Q: What does r2SCAN with HSE06 band edges give for antisite Zn on the Ge sublattice in LiNbO3-type ZnGeO$_{3}$ (growth conditions most conducive to defect formation) (remark: further charges may be stable)?
A: The formation energy with Fermi level at valence band top (charge -1) is 4.62 eV and the formation energy with Fermi level at valence band top (charge -2) is 5.97 eV.

Task: estimate the HSE06 result for antisite O on the F sublattice in monoclinic KBOF$_{2}$ (space group No. 14) (4e site (0.42, 0.17, 0.68)) (remark: further charges may be stable).
Answer: transition level above valence band (+1/0) 0.14 eV, transition level below conduction band (+1/0) 7.97 eV, transition level above valence band (0/-1) 3.26 eV and transition level below conduction band (0/-1) 4.85 eV

Q: What does r²SCAN give for the triclinic NaPTeO$_{5}$ (100) surface (space group No. 2) (TeO$_{2}$-terminated, with O beneath, from the bulk band edges)?
A: The ionization potential is 6.46 eV.

Task: estimate the r2SCAN+rVV10 result for monoclinic InGaS$_{3}$ (space group No. 12).
Answer: exfoliation energy 18.1 meV/Å², exfoliation energy 42 meV/atom, layer ionisation energy 7.06 eV and layer electron affinity 4.93 eV

Q: What does r2SCAN+U+rVV10 give for monoclinic TiCl$_{3}$ (space group No. 15)?
A: The exfoliation energy is 11.9 meV/Å², the exfoliation energy is 49 meV/atom, the layer ionisation energy is 6.64 eV and the layer electron affinity is 4.85 eV.

Q: What does r²SCAN give for the Li-Sc pair (Li$_{i}$–Sc$_{Hf}$) in monoclinic HfO$_{2}$ (remark: some electrons of Sc_Hf–Li_i(-1) may be the host's own; at or just beyond a band edge in HSE06)?
A: The transition level above valence band (-1/-2) is 4.84 eV.

Task: estimate the r2SCAN+rVV10 result for the triclinic Co(C$_{4}$H$_{6}$N$_{8}$)(N$_{3}$)$_{2}$ (010) surface (space group No. 2) (terminated by 3 N (out of CH$_{2}$N$_{4}$), with Co, 2 N, CH$_{2}$N$_{4}$ and N beneath and, on the other side, terminated by 2 N, with CH$_{2}$N (out of CH$_{2}$N$_{4}$) and N beneath).
Answer: mean surface energy 0.29 J/m² and mean tensile surface stress averaged over directions 0.2 N/m

Task: estimate the r²SCAN result for the neutral O vacancy in trigonal K$_{3}$Lu(PO$_{4}$)$_{2}$ (space group No. 147) (Wyckoff site 6g, x = 0.07, y = 0.7, z = 0.08, oxygen-rich environment).
Answer: formation energy 4.73 eV

Task: estimate the r²SCAN result for the tetragonal NbO$_{2}$ (101) surface (space group No. 88) (terminated by 2 O, with 2 O and Nb beneath).
Answer: work function 3.90 eV

Q: What does HSE06 give for a H interstitial in orthorhombic Ba$_{2}$BiInSe$_{5}$ (space group No. 36)?
A: The transition level above valence band (+1/-1) is 1.46 eV and the transition level below conduction band (+1/-1) is 0.32 eV.

Q: What does HSE06 give for N migration by the vacancy mechanism in SiC (4H, on Si's site, paired with a vacancy of Si, charge -2, unpaired electrons: 1) (remark: this method missed its lab check)?
A: The migration barrier (within the (0 0 1) plane) is 6.17 eV.

Task: estimate the r²SCAN result for the hexagonal YRh$_{3}$B$_{2}$ (0001) surface (space group No. 191) (terminated by half a plane of Rh, with YB$_{2}$ beneath).
Answer: mean surface energy 2.20 J/m² and mean tensile surface stress averaged over directions 0.7 N/m